ZnCu3 (No. 25) | PBEsol | resistivity at 300 K: 3.1 μΩ cm
AlGa3P3Sb (No. 160) | GAM | lowest optical phonon at the zone centre (negative if imaginary): 49.17 cm⁻¹
Ge2STe (No. 160), at 2 GPa | r²SCAN+rVV10 | change in volume: -4.680 %
ZrHfS3Se (No. 6), -2% strain applied along the [001] axis | PET-OMat-S+D3(BJ) (machine-learned potential) | volume: 22.2 Å³/atom
RhTiLiGe (No. 216) | LMBJ | electron effective mass: 0.77 m_e
ScAlO3 (Pmn21) | SevenNet-0 (machine-learned potential) | lowest optical phonon at the zone centre (negative if imaginary): -43.74 cm⁻¹
Li2SiS3 (Cmc21) | evGW0@PBEsol | calculated smallest direct gap: 5.202 eV
TlBiSe2 (R3m) | GW (G0W0 from HSE06) | calculated band gap: 1.00 eV
NaICl2 (No. 15), (001)-plane biaxial strain: +1% | PBEsol | volume: 30.4 Å³/atom
AlGa2Ir3 (No. 123), (001)-plane biaxial strain: +1.5% | HSE06 | volume: 13.9 Å³/atom
AgAuCa2 (No. 123) | OFR2 | volume: 23.4 Å³/atom
ThSi2-type YSi2 (I41/amd), +3% uniaxial strain along [100] | HISS | density of states within about 0.2 eV of the Fermi level: 0.308 states/eV per atom | energy relative to the unstrained cell: 2.810 meV/atom | uniaxial stress, positive in tension: 1.595 GPa
AlNaSe2O8 (No. 12) | r²SCAN (remark: without LO-TO splitting) | highest zone-center phonon: 997 cm-1
Ti2Nb4NiRu5 (I4/mmm) | r²SCAN | formation energy: -0.41 eV/atom
PbSr3O4 (No. 38), (100)-plane biaxial strain: +1.5% | r²SCAN | lowest optical phonon at the zone centre (negative if imaginary): -118.7 cm⁻¹ | mean electronic relative permittivity: 4.769 | long-wavelength refractive index (mean over directions): 2.184
MoMnTa8 (No. 2) | r²SCAN+SOC | volume: 17.0 Å³/atom
CaAs2N4 (No. 9) | PBEsol | electron effective mass: 0.37 m_e
BSi2As (No. 122), (001)-plane biaxial strain: -0.75% | HSE06 | lattice constant a: 5.033 Å | lattice constant c: 10.07 Å | density: 3.695 g/cm³ | mean distance to the nearest neighbour: 2.105 Å | shortest distance from As to its first shell of neighbours: 2.375 Å | longest distance from As to its first shell of neighbours: 2.375 Å
MgCd3S2Se2 (R3m) | r²SCAN | calculated smallest direct gap: 0.899 eV
GaAuMg (No. 216) | MS2 | formation energy: -0.40 eV/atom
SnSiO4 (Cmmm), +3% biaxial strain in the (010) plane | PBEsol on HSE06 bands with spin–orbit coupling | electron mobility at 300 K (mean over directions): 392.1 cm²/(V s) | electron mobility at 300 K (in the strained plane, on average): 412.4 cm²/(V s) | electron mobility at 300 K (normal to the strained plane): 351.6 cm²/(V s)
Ta5Cu (C2/m) | HSE06 | calculated band gap: 0.00 eV
Ga6AuLa (No. 123), at 10 GPa | HSE06 | volume: 18.0 Å³/atom
Sn3AgBa (No. 107) | r²SCAN | lowest optical phonon at the zone centre (negative if imaginary): 53.18 cm⁻¹
In2Al2N3P (Cm) | r²SCAN | volume: 15.1 Å³/atom
Cr4NbHf (No. 216) | PBEsol (remark: without LO-TO splitting) | highest zone-center phonon: 397 cm-1
In2Tl2Rb3CsTe4 (No. 6) | PBEsol | mean electronic relative permittivity: 7.426 | long-wavelength refractive index (mean over directions): 2.725
CuCd2GaTe4 (I-4) | HSE12s | electron effective mass: 0.10 m_e
Al3Zr5HfN3 (No. 8) | PET-OMat-S (machine-learned potential) | lowest optical phonon at the zone centre (negative if imaginary): 80.95 cm⁻¹
GaV3O8 (No. 8), -2.4% strain applied along the [010] axis | SevenNet-l3i5 (machine-learned potential) | lowest optical phonon at the zone centre (negative if imaginary): 67.59 cm⁻¹
AuAgN4Te2 (No. 2), +1.5% strain applied along the [010] axis | optB88-vdW | calculated smallest direct gap: 0.869 eV
Al2AsSb (No. 160), -1% strain applied along the [11-20] axis | PET-MAD-S 1.6 (machine-learned potential) | energy relative to the unstrained cell: 0.642 meV/atom | uniaxial stress, positive in tension: -0.813 GPa